First-principles data

Ni₅P₂(101̄1) surface (P6₃cm), terminated by Ni (out of NiP) over P and, on the other side, terminated by Ni over P (out of NiP), Ni and Ni | DFT (r2SCAN) | mean surface energy γ 1.68 J/m2 | mean tensile surface stress averaged over in-plane directions 1.9 N/m
D023 Pd₃In(1 0 1) surface, terminated by Pd over Pd, Pd and In and, on the other side, terminated by Pd over Pd and In | DFT (r2SCAN) | mean surface energy γ 1.59 J/m2 | mean tensile surface stress averaged over in-plane directions 1.2 N/m
Sr₂Rh₃Ir(0001) surface (R3̄m), terminated by Ir over Sr and, on the other side, terminated by Sr over 3 Rh | DFT (r2SCAN) | mean surface energy γ 1.37 J/m2 | mean tensile surface stress averaged over in-plane directions 2.1 N/m
La8GeSe3S4 (R-3m), (01-12) surface, ending in La4GeSeS2 over La4Se2S2 and, on the other side, ending in La4Se2S2 over La4GeSeS2 | r2SCAN+rVV10 | mean surface energy γ 0.80 J/m2 | mean tensile surface stress averaged over in-plane directions 1.1 N/m
ZrBe₅(101̄1) surface (P6/mmm), terminated by Be over Be and Be and, on the other side, terminated by ZrBe₂ over Be | DFT (r2SCAN) | mean surface energy γ 2.75 J/m2 | mean tensile surface stress averaged over in-plane directions 1.8 N/m
La₂Rh₂Ga(0 0 1) surface (Cmce), terminated by a half layer of La over Ga and, on the other side, terminated by a half layer of La over 2 Rh | DFT (r2SCAN) | mean surface energy γ 1.11 J/m2 | mean tensile surface stress averaged over in-plane directions 1.9 N/m
YNi₂(3 1 1) surface (Fd3̄m), terminated by Ni over Y and, on the other side, terminated by Y over 3 Ni | DFT (r2SCAN) | mean surface energy γ 1.65 J/m2 | mean tensile surface stress averaged over in-plane directions 2.4 N/m
PdP₂ (palladium diphosphide) (C2/c), (1 1 0) face, terminated by a half layer of P over Pd and, on the other side, terminated by a half layer of P over P and Pd | DFT (r2SCAN) | mean surface energy γ 1.40 J/m2 | mean tensile surface stress averaged over in-plane directions 1.3 N/m